A surface Ir atom (bonded to 9 Ir, and to 2 C of the adsorbate; 0.1 Å above the adsorbate-free surface's top heavy atom; one of 2 alike) beside intact adsorbed benzene on clean Ir(111) (at a coverage of 0.98/nm²) was studied in r²SCAN on r²SCAN+rVV10 geometries, where its ground-state Bader charge of Ir equals 0.05 e and its Bader charge of Ir with the core hole (hole charge included) equals -0.11 e.